## Cs2Sc2PaS6 (C2/m)
r2SCAN+rVV10 results
S 3p electron count per atom (filled states): 4.8
occupied S 3p band centre relative to the VBM: -3.69 eV

## KCeAlS4 (P2_1/m)
r2SCAN+rVV10 shifted to the HSE06 gap results
calculated E_onset − E_g: 0.01 eV
direct-transition absorption onset at α = 10 × 10⁴ cm⁻¹: 1.99 eV
direct absorption coefficient at 589 nm: 19 per μm
ideal solar cell efficiency for a 0.5 μm thick absorber with direct absorption only: 33.1 %

## C14H13NO6 (P-1)
r2SCAN+rVV10 shifted to the HSE06 gap results
refractive index at 589 nm in a direction 31° from the a axis: 1.65
principal refractive index at 589 nm (22° from b): 1.99
refractive index n for 589 nm light polarised at 42° to the c axis: 2.02

## BaCaZnP2 (Cmc2_1)
r2SCAN+rVV10 results
pressure derivative of the band gap: -38.7 meV/GPa
calculated derivative of the band gap with respect to ln V: 2.04 eV
calculated rate of change of the minimum vertical gap with the natural logarithm of volume: 2.12 eV
bulk modulus (K): 52.6 GPa

## CuMg2InSe4 (Cm)
r2SCAN+rVV10 results
energy offset between the first and second valence bands: 0.04 eV

## RbFeIrO6 (C2)
HSE06 hybrid DFT results
calculated band gap E_g: 1.66 eV

## La4Ir2Pt (I-42d)
r2SCAN meta-GGA results
volume per atom: 26.5 A^3/atom

## ScTiRuRh (P4mm)
r2SCAN meta-GGA results
V_zz at the Sc nucleus: -0.19 ×10²¹ V/m²
(V_xx − V_yy)/V_zz at the Sc site: 0.00
magnitude of e²qQ/h at the Sc site: 1.01 MHz
position of the highest-frequency peak in the scandium NQR spectrum: 0.217 MHz
V_zz at the Ti nucleus: 0.21 ×10²¹ V/m²
(V_xx − V_yy)/V_zz at the Ti site: 0.00

## YHf2B6 (P6/mmm)
r2SCAN meta-GGA results
shear modulus G: 221 GPa
Young's modulus (Y): 499 GPa
lateral contraction ratio ν: 0.13
mass density: 8.92 g/cm^3
bulk modulus (K): 223 GPa
universal elastic anisotropy index: 0.12

## C12H13N7O3 (P-1)
r2SCAN+rVV10 shifted to the HSE06 gap results
n_∞: 1.77
ε_∞: 3.14
refractive index at 589 nm: 1.82
birefringence in the long-wavelength limit: 0.419
birefringence at 589 nm: 0.463
Abbe no.: 21

## Ti3NbMn2 (P4/mmm)
r2SCAN meta-GGA results
total magnetic moment per atom: 0.15 μB/atom

## Sr3Mg2In4 (C2/m)
r2SCAN meta-GGA results
density of states at the Fermi level: 0.46 per eV per atom

## CaPdO3 (R-3)
r2SCAN meta-GGA results
energy offset between the first and second valence bands: 0.09 eV

## Cs2Th(NO3)6 (P2_1/c)
r2SCAN meta-GGA results
minimum nitrogen–oxygen bond distance d_min: 1.21 angstrom
minimum thorium–oxygen bond distance d_min: 2.55 angstrom
minimum cesium–oxygen bond distance d_min: 3.15 angstrom

## Li3Sc3RhO8 (R-3m)
r2SCAN meta-GGA results
minimum rhodium–oxygen bond distance d_min: 2.02 angstrom
minimum scandium–oxygen bond distance d_min: 2.09 angstrom
minimum lithium–oxygen bond distance d_min: 2.18 angstrom

## Fe4Ir2GaSi (P-4m2)
r2SCAN meta-GGA results
shear modulus G: 59.1 GPa
Young's modulus (Y): 162 GPa
lateral contraction ratio ν: 0.37
mass density: 11.7 g/cm^3
bulk modulus (K): 209 GPa
universal elastic anisotropy index: 6.9

## Pd6Au2Si (Amm2)
r2SCAN meta-GGA results
real part of the dielectric function at 633 nm: -7.7
imaginary part of the dielectric constant at a wavelength of 633 nm: 19

## CuC5N2H5I (P-1)
r2SCAN+rVV10 results
pressure derivative of the band gap: -68.6 meV/GPa
calculated derivative of the band gap with respect to ln V: 1.11 eV
calculated rate of change of the minimum vertical gap with the natural logarithm of volume: 1.11 eV
bulk modulus (K): 16.1 GPa

## KCu2Sc3Se6 (C2/m)
r2SCAN meta-GGA results
K 3p electron count per atom (filled states): 6.0
occupied K 3p band centre relative to the VBM: -14.80 eV
Cu 3d electron count per atom (filled states): 9.7
occupied Cu 3d band centre relative to the VBM: -2.11 eV
Sc 3d electron count per atom (filled states): 1.7
Se 4p electron count per atom (filled states): 4.8

## C6H4BF3N2Se (P-1)
r2SCAN+rVV10 shifted to the HSE06 gap results
direct-transition absorption onset at α = 1 × 10⁴ cm⁻¹: 2.89 eV
calculated E_onset − E_g: 0.20 eV
direct-transition absorption onset at α = 10 × 10⁴ cm⁻¹: 3.11 eV
direct absorption coefficient at 589 nm: 0.00 per μm
ideal solar cell efficiency for a 0.5 μm thick absorber with direct absorption only: 5.7 %

## ScCu3Si2 (Immm)
r2SCAN meta-GGA results
real part of the dielectric function at 633 nm: 4.8
imaginary part of the dielectric constant at a wavelength of 633 nm: 25

## CaNiRuAs2 (I-4m2)
r2SCAN meta-GGA results
imaginary part of the dielectric constant due to interband transitions at 3 eV: 7.7
imaginary part of the dielectric constant due to interband transitions at 5 eV: 8.0

## YWO4Br (C2/m)
r2SCAN shifted to the HSE06 gap results
direct-transition absorption onset at α = 1 × 10⁴ cm⁻¹: 4.25 eV
calculated E_onset − E_g: 0.90 eV
direct-transition absorption onset at α = 10 × 10⁴ cm⁻¹: 5.28 eV
direct absorption coefficient at 589 nm: 0.00 per μm
ideal solar cell efficiency for a 0.5 μm thick absorber with direct absorption only: 0.1 %

## Ag5Zn2Al2 (P-1)
r2SCAN meta-GGA results
imaginary part of the dielectric constant due to interband transitions at 0.5 eV: 98
imaginary part of the dielectric constant due to interband transitions at 0.75 eV: 59
imaginary part of the dielectric constant due to interband transitions at 1 eV: 39
imaginary part of the dielectric constant due to interband transitions at 1.25 eV: 25
imaginary part of the dielectric constant due to interband transitions at 1.5 eV: 19
imaginary part of the dielectric constant due to interband transitions at 2 eV: 19